Computed values

1. Co3NiCu2 in P4mm, -0.5% biaxial strain in the (001) plane: r2SCAN meta-GGA total magnetic moment per atom 1.03 μ_B/atom
2. VOH3 in Aem2: r2SCAN+D3(BJ) total magnetic moment per atom 0.40 μ_B/atom
3. GaMn2Ta in P4/mmm, +3.6% (001) biaxial strain, out-of-plane dimension fixed: vdW-DF-cx total magnetic moment per atom 0.53 μ_B/atom
4. In2Co2Ir2FeMn in P-4m2, P-4m2 chemical order, 100% hetero-pairs: vdW-DF2 total magnetic moment per atom 1.15 μ_B/atom
5. vanadium monotelluride (VTe) in Cmcm, constrained to the VSe lattice: DFT (PBEsol) total magnetic moment per atom 0.00 μ_B/atom
6. NiOF3 in C2/m, -1.6% [010] uniaxial strain: rVV10 total magnetic moment per atom 0.40 μ_B/atom
7. CeP5 in P21/m: DFT (PBEsol) total magnetic moment per atom 0.00 μ_B/atom
8. TiCo5 in F-43m: DFT-LDA total magnetic moment per atom 0.92 μ_B/atom
9. IrMnCaGe2 in I-4m2: BEEF-vdW total magnetic moment per atom 0.52 μ_B/atom
10. BaLuFe4O7 in I-4: optB88-vdW total magnetic moment per atom 1.31 μ_B/atom
11. MnFeCo4Ga2 in R3m, R3m order with 75% unlike pairs: DFT (PBEsol) total magnetic moment per atom 1.13 μ_B/atom
12. Ni3Pt2Co3Fe8 in Amm2, (100) biaxial strain, ε = -0.8%: r2SCAN meta-GGA total magnetic moment per atom 1.92 μ_B/atom
13. Ta2FeCu in P4/mmm: r2SCAN meta-GGA total magnetic moment per atom 0.27 μ_B/atom
14. Co6Mn5Si in Immm, (001) biaxial strain, ε = +4.5%: SOGGA11 total magnetic moment per atom 1.74 μ_B/atom
15. VMg2O3 in Immm: HSE06 hybrid DFT total magnetic moment per atom 0.00 μ_B/atom
16. Mn13Fe3 in Amm2, -2.4% biaxial strain in the (100) plane: r2SCAN meta-GGA (remark: doubtful: it relaxed to a cell whose proportions differ from the given one's by over 8%) total magnetic moment per atom 3.54 μ_B/atom